Q: What does DFT (PBEsol) give for ordered GaP0.4Sb0.6 in No. 44?
A: The elastic Debye temperature θD is 305.5 K.

Q: What does DD-r2SCANH give for NbCl2I2 in No. 71?
A: The calculated largest spacing between adjacent energy levels near the Fermi level is 2.314 eV and the calculated HOMO-LUMO energy gap ΔEHL is 2.314 eV.

Q: What does LDA+SOC give for a (100)-oriented slab of ScTe4 (about 13 Å thick, with Se for the outermost Te)?
A: The work function Φ is 5.38 eV.

Task: estimate the r2SCAN+SOC result for a (1 0 0)-oriented surface of SrCu2As2 in No. 129 (10.6 Å film).
Answer: electronic DOS in a window of about ±0.2 eV centered on the Fermi energy 0.322 states/eV per atom

Task: estimate the HSE06 hybrid DFT result for a (11-20)-oriented surface of NiAgCu2 in No. 166 (7.9 Å film) (remark: doubtful: it includes the strain energy of another functional's geometry).
Answer: surface energy per unit area 0.71 J/m2

Q: What does r2SCAN meta-GGA give for a (11-20)-oriented surface of PdNiF2 in No. 166 (5.7 Å film)?
A: The net spin moment is 0.35 μ_B/atom.

Task: estimate the HISS result for a nanosheet of ordered InSe0.5S0.5 in No. 31 (2 layers).
Answer: electron affinity χ 4.27 eV

Task: estimate the DFT (PBEsol) result for R-niobium pentoxide.
Answer: E_f -2.70 eV per atom
In the lab, Nb2O5 (phase not stated) shows a formation enthalpy of -1898.7 kJ/mol.

Task: estimate the DFT (PBEsol) result for B4AlSb2PAs2 in No. 44.
Answer: mixing energy relative to B4AlP3As2 and B4AlSb3As2 in the Imm2 structure 5.843 meV/atom

Task: estimate the r2SCAN meta-GGA result for a Ga_{Si} center (site 6 of 7) in ordered Si0.5Ge0.5 in No. 1 (1 in 14) (remark: doubtful).
Answer: ΔE_sub 0.33 eV

Task: estimate the r2SCAN+D4 result for a (0 1 0)-oriented surface of GaAl2Sb3 in No. 9 (6.5 Å film).
Answer: calculated band-gap energy 0.28 eV

Task: estimate the r2SCAN meta-GGA result for Sn substituting for Se in zinc-blende HgSe in F-43m (6.25% Sn) (remark: doubtful: the moment doesn't fit the electron count, so bands are partly filled on this k-mesh).
Answer: net spin magnetization integrated over the cell 0.963 Bohr magnetons and largest atomic spin magnetic moment 0.141 Bohr magnetons